First-principles data

PdPt$_3$Ge$_2$Si$_2$ [Pm] / GGA-PBE / density of electronic states g(E) within roughly 0.2 eV on either side of the Fermi level: 0.264 states/eV per atom
Ru [Fm-3m] / LAK / density of electronic states g(E) within roughly 0.2 eV on either side of the Fermi level: 1.113 states/eV per atom / mean Fermi speed: 6.728 10⁵ m/s / modulus of rigidity (Hill average): 164.6 GPa / aggregate Young's modulus Y (VRH): 412.7 GPa / elastic stiffness c11: 422.5 GPa / elastic stiffness c12: 207.8 GPa [measured: Ru (P63/mmc): Young's modulus = 410 GPa (polycrystal, as cast); Ru (hcp, P63/mmc): shear modulus = 173 GPa (298 K, annealed)]